PET-OMATPES, in a cluster expansion on structures that the potential relaxed and DFT didn't gives Na₄CrSe₂Br₃ [R3̄m] (pair: Br Se) a cluster-expansion antisite content at 1000 K based on a machine-learning force field of 0.0 % and an ordering energy ΔE_ord (CE trained on ML potential energies) of 286 meV per atom.

PET-OMATPES, in a cluster expansion on structures that the potential relaxed and DFT didn't predicts that LiLa₂FeO₆ [R3̄] (pair: Fe Li) has a cluster-expansion antisite content at 1000 K based on a machine-learning force field of 0.0 % and an ordering energy ΔE_ord (CE trained on ML potential energies) of 104 meV per atom.

PET-OMat, in a cluster expansion on structures that the potential relaxed and DFT didn't predicts that HoLuS₃ [R3] (pair: Ho Lu) has a cluster-expansion antisite content at 1000 K based on a machine-learning force field of 48.3 % and an ordering energy ΔE_ord (CE trained on ML potential energies) of 2 meV per atom.

PET-MAD, in a cluster expansion on structures that the potential relaxed and DFT didn't gives TlLuTe₂ [P6₃/mmc] (pair: Lu Tl) a cluster-expansion antisite content at 1000 K based on a machine-learning force field of 0.0 % and an ordering energy ΔE_ord (CE trained on ML potential energies) of 178 meV per atom.